Computed values

r²SCAN run on V2NbHfO8 in No. 47 (remark: doubtful: it includes the strain energy of another functional's geometry) finished: energy relative to the composition-weighted average of HfV3O8 and HfNb3O8 in their Pmmm forms = -66.07 meV/atom